Computed values

With ωB97X-D3(BJ), we obtain for gaseous TaH2⁺ (triplet, cation of: tantalum dihydride) a central atom–ligand distance d(Ta–H) of 1.731 angstrom and a θ(H–Ta–H) of 108 deg. Calculations on the reaction SiHCl3(g) → SiCl3* + H* (dissociative adsorption) at the two atoms of one dimer (bare Si and bare Si) on otherwise chlorine-covered, 2×1-reconstructed (001) surface of silicon (2.36 nm² cell) with r²SCAN+rVV10 (remark: its k-points omit Γ, so the gap may be too wide) yield a pre-reaction HOMO level of the slab relative to E$_{vac}$ of -6.06 eV and a lowest unoccupied eigenvalue of the slab prior to the step (E$_{vac}$ = 0) of -4.90 eV. With HSE06, we obtain for molybdenum at the zirconium position in monoclinic zirconia (net spin 1 μB at charge +1 and 2 μB at charge 0) (remark: the host also self-traps holes; such energies were too low in their lab check) a classical (Franck-Condon) emission energy for radiative hole capture at charge 0 of 1.69 eV and a vertical photoionisation energy for hole release from charge state +1 of 3.74 eV. With HISS, we obtain for substitutional N on the O site in amorphous In-Zn-O (In:Zn = 1:3) (at an O site originally bonded to Zn at 1.92 Å, Zn at 2.15 Å, In at 2.17 Å, In at 2.43 Å, Fermi level at the conduction band minimum, against ½N2 and ½O2) (remark: a learned potential made the glass; not checked against measurements, and a related check on crystals missed; one site in one model; includes a lasting rearrangement of the glass) an E$_f$ (q = -1) of 3.88 eV. With rev-vdW-DF2//r²SCAN+rVV10, we obtain for the etch step *NbOF + *F → NbOF2(g) (the Nb is an adatom, and takes F from the terrace) on Nb(110) with a terrace F coverage of 7.3 nm⁻² (1.23 nm² cell) (remark: not checked against measurements) a reaction energy to the adsorbed products, before desorption of 0.41 eV. With PBE0-D3(BJ), we obtain for gaseous [Cu(triaz)]2 (triaz: 1,3-diisopropyltriazenido) a permanent dipole moment of 0.00 D, a HOMO energy level of -5.52 eV, a calculated HOMO/LUMO gap, ΔE$_H$-L of 4.50 eV, a ZPVE of 1078.8 kJ mol⁻¹, a standard molar entropy S°_m(298 K) of 705 J/(mol K) and an ω of the strongest IR band (harmonic) of 1512 cm⁻¹. With PBE0-D3(BJ)/SMD//B3LYP-D4, we obtain for the aqueous cleavage of the Ge-Si bond of Ge(SiH3)2(OH)-SiH3 (a cluster model of SiGe) by water (3 further explicit waters, in pure water, direct path with no adduct) (remark: this method missed its lab check) a ΔG$_{RC}$ relative to isolated reactants (T = 25 °C) of 7.6 kJ mol⁻¹, a free-energy barrier from the separated reactants for Ge–O bond formation and Ge–Si bond cleavage with hydrogen transfer at 25 °C of 159.8 kJ mol⁻¹ and a ΔG(separated reactants → product complex) at 25 °C of 16.7 kJ mol⁻¹. Calculations on the reaction AlCpCl* → Al(Cp)* + Cl* on Al-terminated γ-TiAl(110) with r²SCAN+rVV10//rev-vdW-DF2 (remark: this method puts whole depositions too far uphill; the slab's lower magnetic state isn't used) yield a reaction energy E$_{rxn}$, non-interacting separate adsorbates of 0.21 eV. Calculations on a hydroxyl's O at interstitial H (charge +1) in low-density amorphous InGaZnO$_4$ (4.75 g/cm³) with LAK with a full core hole on r²SCAN geometries (remark: such values missed their lab check; a learned potential made the glass; some sites include a lasting rearrangement of the glass) yield a photon energy at which the O K-edge cross-section first reaches 0.25 Mb, averaged over the 6 sites bonded to 1 In and 2 Zn (1 eV broadening, calibrated to the measured ZnO peak) of 533.33 eV, a centre of gravity of the oxygen K-edge absorption spectrum over 528–548 eV, with 1 eV broadening and calibration to the measured peak of ZnO, averaged across 16 sites of 539.10 eV, a min E$_{centroid}$ across 16 sites for O K-edge XAS (528–548 eV, 1 eV broadening, calibrated on the measured ZnO peak) of 538.58 eV, a centre of gravity of the oxygen K-edge X-ray absorption from 528 to 548 eV, with 1 eV broadening and the energy scale set by the measured ZnO peak, largest of 16 site values of 539.59 eV, a 1σ scatter in the centre of gravity of the oxygen K-edge absorption among 16 sites of 0.32 eV and an E$_{centroid}$ (O K-edge XAS, 528–548 eV, 1 eV broadening, calibrated to expt. ZnO peak, avg. of the 3 sites bonded to 2 In) of 538.98 eV. Calculations on the aqueous cleavage of the Si-Si bond of Si(SiH3)(SnH3)(OH)-SiH3 (a cluster model of SiGeSn) by F⁻ (3 further explicit waters, etchant at 1 mol/L, associative path) with ωB97M-V/SMD//B3LYP-D4 (remark: this method missed its lab check) yield a ΔG$_{RC}$ relative to isolated reactants (T = 25 °C) of 20.2 kJ mol⁻¹, an activation free energy from the separated reactants to the first transition state (Si–F bond formation) at 25 °C of 36.8 kJ mol⁻¹, a ΔG for forming the first intermediate, an adduct, from the separate reactants at 25 °C of 15.1 kJ mol⁻¹, a ΔG‡ of TS2 (Si–Si scission, 25 °C) measured from the separated reactants of 68.1 kJ mol⁻¹, a ΔG of the second intermediate vs. separated reactants (bond broken, new group bound to the center, 25 °C) of 56.0 kJ mol⁻¹ and a Gibbs energy ΔG of transition state 3 (hydrogen transfer step) with respect to infinitely separated reactants at 25 °C of 56.0 kJ mol⁻¹. With B2GP-PLYP-D3(BJ)//ωB97X-D3(BJ), we obtain for the gas-phase dissociative ionization e⁻ + InMe2(CH2SiMe3) → InMe2 + CH2SiMe3⁺ (rearranged) + 2 e⁻ (remark: not checked against measurements) a reaction threshold energy from thermochemistry at 0 K of 9.24 eV. With scalar-relativistic ωB97M-V, we obtain for a free pair of neutral zinc and hafnium atoms (lowest electronic state found, relative to the separate atoms) (remark: not checked against measurements; lacks spin-orbit coupling, which matters here) an interatomic potential at 1.6 Å of 13.06 eV, an interatomic potential at 1.8 Å of 6.108 eV, an interatomic potential at 2 Å of 2.657 eV, an interatomic potential at 2.2 Å of 0.974 eV, an interatomic potential at 2.4 Å of 0.201 eV and an interatomic potential at 2.6 Å of -0.114 eV.